hydrogenated amorphous silicon (a-Si:H) containing 10% hydrogen (H₁₂Si₁₀₈ supercell), one HCl molecule, lowest-energy site in one cell, centered 2.38 Å from the nearest atom of the pristine glass, shortest contact H–Si 2.23 Å by r2SCAN+rVV10 (remark: not checked against measurements; a learned potential made the glass; for the intact gas, which may also react with the glass) -> solution energy (from the free gas, negative if bound) -0.17 eV, zero-point correction to the solution energy 0.02 eV
the gas-phase dissociative ionization e⁻ + C2N2 → NCC + N⁺ + 2 e⁻, parent molecule: cyanogen by CCSD(T)//ωB97X-D3(BJ) -> thermochemical threshold energy at 0 K 23.05 eV
beta-Si3N4 (P63/m), Cr on Si's site, net spin 2 μB at charge 0 and 3 μB at charge -1 by r²SCAN (remark: such barriers missed their lab check, and real ones can be far lower) -> Marcus capture barrier (electron capture at charge 0) 1.15 eV, classical capture barrier from the configuration-coordinate curves (hole capture at charge -1) 0.75 eV, Marcus capture barrier (hole capture at charge -1) 0.69 eV
zinc blende GaN with Mg on 2.08% of the cation sites and O on 2.08% of the anion sites, stress-free, one quasi-random Ga47MgN47O cell by r²SCAN (remark: not checked against measurements) -> lattice constant a 4.502 Å
amorphous InGaZnO4 of low density (5.24 g/cm³), In atom (bonded to 5 O; 3.66 Å from the defect) at an O vacancy (charge 0; the missing O was bonded to 2 In and 2 Zn; nearest metals In at 1.5 Å, Zn at 2.3 Å, In at 2.3 Å, Zn at 3.3 Å and Ga at 3.4 Å) by r²SCAN (remark: not checked against measurements; a learned potential made the glass; with the core hole its sign may differ) -> initial-state In 1s binding-energy shift (relative to its element's mean in the defect-free film) -0.17 eV, initial-state In 1s binding-energy shift (relative to the same atom without the defect) -0.02 eV
two-atom system of uncharged Zr and Tc in free space, lowest state identified, spin-unrestricted SCF by scalar-relativistic r2SCAN -> expectation value of S² (0.7 Å apart) 0.76, expectation value of S² (0.8 Å apart) 0.76, expectation value of S² (0.9 Å apart) 0.76, expectation value of S² (1 Å apart) 0.75, expectation value of S² (1.1 Å apart) 0.75, expectation value of S² (1.2 Å apart) 0.75
pseudomorphic Re on bare θ-TaN(0001), ending in Ta by GGA-PBEsol (remark: the same calculation in r2SCAN+rVV10 missed its lab check on wetting) -> energy per atom to add monolayer 1 from the unstrained bulk metal (negative if it wets) 0.34 eV, energy per atom to add monolayer 2 from the unstrained bulk metal -0.05 eV, energy per atom to add monolayer 3 from the unstrained bulk metal 0.33 eV, change in surface energy from the first monolayer, against the bulk metal 0.72 J/m², binding energy per atom of the first monolayer against free atoms (positive if bound) 8.45 eV
gas-phase reaction NH3 + Si(OCH3)(OSiH3)3 → CH3OH + Si(NH2)(OSiH3)3, second reactant: a molecular model of a methoxy group; surface modeled: silica by transition-state theory with Eckart tunneling on PBE0-D3(BJ)//ωB97X-D3(BJ) (remark: not checked against measurements) -> log10 of the rate constant in cm³ molecule⁻¹ s⁻¹ (100 °C, high-pressure limit) -33.1, log10 of the rate constant in cm³ molecule⁻¹ s⁻¹ (200 °C, high-pressure limit) -29.3, log10 of the rate constant in cm³ molecule⁻¹ s⁻¹ (300 °C, high-pressure limit) -26.7, log10 of the rate constant in cm³ molecule⁻¹ s⁻¹ (400 °C, high-pressure limit) -24.9
zinc-blende AlAs, aluminum monovacancy (V_Al), in the q = -3 charge state by r²SCAN (remark: a lower structure may have been missed; this charge state may not be the stable one) -> distance from the vacant site to As (the 4 nearest As) 2.25 Å
ferroelectric orthorhombic HfO₂, O vacancy defect adjacent to Mg at the Hf position, ground-state configuration in each charge state by DD-r2SCAN (remark: the supercell may bias an open shell's anisotropy; not checked against measurements) -> slope of the formation energy with tensile biaxial strain in the (001) plane (charge -1, Fermi level at the valence band top) 34 meV/%, slope of the formation energy with tensile strain under uniaxial stress along [100] (charge -1, Fermi level at the valence band top) 42 meV/%
gas-phase oxidative-addition pathway from Rh(CH₂CHCH₂)(CO) + Si₂H₆ to Rh(CH₂CHCH₂)(SiH₃)₂(CO) by transition-state theory with Eckart tunneling on ωB97M-V//ωB97X-D3(BJ) (remark: this method missed its lab check on rates; in ωB97M-V at 300 °C it's limited by collisions, so only an upper bound; overstated, as the saddle lies below the reactants; may be far slower at low pressure) -> log10 of the rate constant in cm³ molecule⁻¹ s⁻¹ (100 °C, high-pressure limit) -9.5, log10 of the rate constant in cm³ molecule⁻¹ s⁻¹ (200 °C, high-pressure limit) -9.4, log10 of the rate constant in cm³ molecule⁻¹ s⁻¹ (300 °C, high-pressure limit) -9.4, log10 of the rate constant in cm³ molecule⁻¹ s⁻¹ (400 °C, high-pressure limit) -9.4
Pca2₁ HfO₂ with 6.25% Al on cation sites, compensated by vacancies on 1.56% of O sites, polar-phase (001) in-plane lattice, ε∥ = 0%, this phase in its lowest-energy epitaxial orientation, single quasirandom Hf₃₀Al₂O₆₃ supercell by r2SCAN+rVV10 (remark: not checked against measurements) -> shortest edge of the pseudocubic cell 4.998 Å, middle edge of the pseudocubic cell 5.033 Å, longest edge of the pseudocubic cell 5.223 Å
lithium- and zirconium-codoped wurtzite GaN, with 4.17% and 8.33% of cation sites occupied, respectively, fully relaxed Ga₄₂Zr₄Li₂N₄₈ supercell, one special quasi-random structure by r2SCAN+rVV10 -> volume per cation site 23.27 Å³, c/a ratio 1.616, mean internal parameter u 0.3787
beta-Ga2O3 (C2/m), Al on Ga's site next to Si on Ga's site, charge +1, on the Ga site with 6 O at 1.94 to 2.07 Å and the Ga site with 4 O at 1.84 to 1.87 Å by r²SCAN -> Bader charge of Ga (mean over 2 atoms 3.4 Å from the defect's centre, the lower in value of 2 sorts there) 1.92 e, Bader charge of Ga (mean over 2 atoms 3.4 Å from the defect's centre, the higher in value of 2 sorts there) 1.99 e, Bader charge of O (one atom 3.5 Å from the defect's centre, the lower in value of 2 sorts there) -1.38 e, Bader charge of O (one atom 3.5 Å from the defect's centre, the higher in value of 2 sorts there) -1.29 e, Bader charge of Ga (mean over 2 atoms 4.8 Å from the defect's centre) 2.00 e
amorphous In-Zn oxide (In:Zn = 1:1), O atom (bonded to 4 In at 2.12 to 2.33 Å), defect-free, quenched sample 3 by r2SCAN with semicore states (remark: such values missed their lab check; a learned potential made the glass) -> quadrupole coupling C_Q of ¹⁷O 2.37 MHz
Mo vacancy on Al/Mo-terminated A15 Mo3Al(100), bulk-truncated surface, most stable termination by RPBE (remark: not checked against measurements; this ideal face wouldn't be stable in equilibrium) -> effective formation energy (against the bulk, stoichiometric crystal at 300 °C) 0.94 eV
substrate-free Hf₀.₅Zr₀.₅O₂ film with a thickness of 8 cation layers, cut parallel to the (011) plane of the polar Pca21 crystal, polar axis c, Hf and Zr in alternate planes, with 1 × (O replaced by NH) on each face per 37 Å² cell, faces named by its polarization as cut by r2SCAN+rVV10 (remark: not checked against measurements; the film left that phase as it relaxed, and what it became depends on the search) -> effective coordination number in cation layer 7 (counted from the polarization's positive face) 6.4, effective coordination number in cation layer 8 (counted from the polarization's positive face) 5.6
surface reaction CH₃N_ads → CH₃_ads + N_ads on single-crystal Mo(321) by harmonic transition-state theory on r2SCAN+rVV10//rev-vdW-DF2 (remark: the same calculation in rev-vdW-DF2 missed its lab check on barriers) -> log10 of the forward rate constant in s⁻¹ (200 °C) -3.6, log10 of the forward rate constant in s⁻¹ (300 °C) -0.8, log10 of the forward rate constant in s⁻¹ (400 °C) 1.3, log10 of the backward rate constant in s⁻¹ (300 °C, per site at unit coverages) -8.8
Br-adsorbed NiAl(110) (θ = 8.7 Br/nm², initially adsorbate-free surface), removal of one surface atom as AlBr3(g), in-plane supercell area: 0.92 nm2 by r2SCAN+rVV10 (remark: not checked against measurements; an upper bound) -> removal energy (at the easiest site found, with any ligands taken from the surface) 2.62 eV
bixbyite In₂O₃, C at the O position, q = +4, off-site relaxation to a geometry resembling C_i + neighboring vacancy by r²SCAN -> displacement of C from the lattice site 2.17 Å
Pt_2 cluster on 1L-WS₂, unreacted with the surface by r2SCAN+rVV10 (remark: this method missed its lab check) -> energy of the heaped or upright form less the flat-lying form 0.50 eV
reaction of HCl with Zr(OH)₃–OZr(OH)₃ (model compound for ZrO₂) that cleaves the Zr–O linkage in aqueous solution, pathway with the new ligand coordinating to the metal first, 3 additional explicit waters, preformed etchant complex at 1 mol/L by PBE0-D3(BJ)/SMD//B3LYP-D4 (remark: this method missed its lab check; includes the metal's uptake of water; the metal may hold too few waters; forms with a further bridge, which can be much lower, were left out) -> Gibbs energy of the reactant complex relative to the separated reactants (25 °C) -79.0 kJ/mol, Gibbs energy of the first transition state relative to the separated reactants (Zr-Cl forms, 25 °C) -62.8 kJ/mol, Gibbs energy of the intermediate relative to the separated reactants (with the bond whole and a new group other than water on the metal, 25 °C) -89.2 kJ/mol, Gibbs energy of the second transition state relative to the separated reactants (Zr-O breaks, 25 °C) -48.3 kJ/mol, Gibbs energy of the product complex relative to the separated reactants (25 °C) -64.4 kJ/mol
two-atom system of uncharged H and P in free space, lowest state found, φ defined by V(r) = (Z_1Z_2e²/4πε_0r)φ(r) by scalar-relativistic r2SCAN (remark: not checked against measurements) -> screening function (0.6 Å apart) 0.0970, screening function (0.7 Å apart) 0.0633, screening function (0.8 Å apart) 0.0371, screening function (0.9 Å apart) 0.0175, screening function (1 Å apart) 0.00320, screening function (1.1 Å apart) -0.00698
cyclo[CCHCHCHCH]* -> cyclo[CCCHCHCH]* + H* on Al-terminated Al₃Ti(110) by r2SCAN+rVV10//rev-vdW-DF2 (remark: the same calculation in rev-vdW-DF2 missed its lab check) -> activation barrier from the adsorbed reactant 1.07 eV